At the mBEEF level, Ir-site Ru (next to 3 Al and 6 Th) in trigonal AlIrTh (P31m) (1 in 9) (remark: doubtful: it includes the strain energy of another functional's geometry) shows a substitution energy of 0.89 eV.
According to PET-MAD-S 1.6 (machine-learned potential), S-site Te in monoclinic Mg3SSe2 (Cc) (1 in 6) has a substitution energy of 1.38 eV.
At the DFT (LDA) level, Bi substituting for Sb (4-fold site) in LaCu2Sb2 (Cmme) (1 in 12) (remark: doubtful: it includes the strain energy of another functional's geometry) shows a substitution energy of 0.44 eV.
At the DFT-r2SCAN level, Ir substituting for Co in CoAlSi (F-43m) (1 in 8) shows a substitution energy of -0.95 eV.
According to PET-MAD-S 1.6 (machine-learned potential), Ru-site As in rutile ruthenium(IV) oxide (1 in 8) has a substitution energy of 0.21 eV.
At the PBEsol+D3(BJ) level, Hg-site Ga in cubic ordered Mg0.25Hg0.75Te (P-43m) (1 in 12) (remark: doubtful: it includes the strain energy of another functional's geometry) shows a substitution energy of 0.05 eV.
According to DFT-r2SCAN, W-site Zr (next to 2 Mo, 1 Nb and 5 W) in monoclinic MoW4Nb (C2/m) (1 in 24) has a substitution energy of 0.42 eV.
At the HSE06+D3(BJ) level, In substituting for Ti in HfTiSe3Te (P21/m) (1 in 4) (remark: doubtful: it includes the strain energy of another functional's geometry) shows a substitution energy of 2.77 eV.
At the DFT-r2SCAN level, Y-site Ta in hexagonal Al2Pd4YCa (P-6m2) (1 in 4) shows a substitution energy of 2.54 eV.
According to DFT-HSE06, In-site Tl in tetragonal InRu2Ta (P4/mmm) (1 in 8) (remark: doubtful: it includes the strain energy of another functional's geometry) has a substitution energy of 1.31 eV.
At the MS-PBEl level, Ba-site Y in rhombohedral Ga2PtBa (R-3m) (1 in 8) (remark: doubtful: it includes the strain energy of another functional's geometry) shows a substitution energy of 0.10 eV.
At the PET-OMat-S (machine-learned potential) level, Sn-site Zn in C15b Laves phase SnCu4Mg (1 in 4) shows a substitution energy of 0.32 eV.